Computed values

At the PBEsol level, Zr4Cr2C3N3 [P4mm] (spins ferromagnetic) shows a density of states within about 0.4 eV of the Fermi level of 0.393 states/eV per atom, a spin polarisation near the Fermi level of 34.46 % and a largest spin moment on one atom of 1.991 μB.

According to LDA, Al8Cu3Pt2Co3 [Pmm2] (biaxially strained by +2.4% in the (001) plane) has a density of states within about 0.4 eV of the Fermi level of 0.418 states/eV per atom.